Computed values

plasma-free ALD of Rh metal on Rh(111) with RhH(PF3)4 and cyclohexa-1,3-diene, doses: 10 Pa for 2 s then 100 Pa for 10 s, with 5 s purges, chd: 1,3-cyclohexadiene by a mean-field microkinetic model on r²SCAN+rVV10//rev-vdW-DF2 (worse than guessing on published processes) (remark: this model missed its lab check; the slab's lower magnetic state isn't used; no growth of Rh, with solid Rh2P favoured; that may be false, as this functional puts deposition too far uphill; the precursor alone deposits more if its residues can form a compound; not yet steady) -> net Rh atom uptake per ALD cycle at 300 °C 0.012 atoms/nm²